First-principles data

- Sr2Ag2ZrSe2S3 (space group C2/m): DFT (PBEsol) calculated band-gap energy 0.00 eV
- Sc4PtNi2Au (11-20) (space group R-3m), 9.1 Å slab: r2SCAN+rVV10 calculated band-gap energy 0.00 eV
- Tl2CrFCl3 (space group Immm): HSE06 hybrid DFT calculated band-gap energy 1.52 eV
- CuTiGe (space group P63mc), (11-20) surface, 8.1 Å film: HSE06 hybrid DFT calculated band-gap energy 0.00 eV
- LaPt2B2C (space group I4/mmm), (100) surface, 7.7 Å film: HSE06 hybrid DFT calculated band-gap energy 0.00 eV [experimental value: bulk LaPt2B2C (LuNi2B2C type, I4/mmm): band gap 0 eV (a metal, no gap)]
- La3NTeSe (110) (space group P21/m), 3.8 Å slab: HSE03 (remark: doubtful: the gap is so narrow that the bands may be crossed or inverted) calculated band-gap energy 0.04 eV
- WTaAs3 (space group C2/m): HSE12s calculated band-gap energy 0.00 eV
- Cs2TeCl4Br2 (100) (space group I4/mmm), 3.8 Å slab: HSE06 hybrid DFT calculated band-gap energy 3.53 eV
- AgC2S2O6F6 (space group P-1): HSE06+D3(BJ) calculated band-gap energy 0.00 eV
- CrAg3S4 (space group Fmm2): HSE06 hybrid DFT calculated band-gap energy 0.00 eV
- Mg2La3In4 (space group C2/m): DFT (PBEsol) calculated band-gap energy 0.00 eV
- BeZnTe2 (space group Pmc21): HSE03 calculated band-gap energy 2.23 eV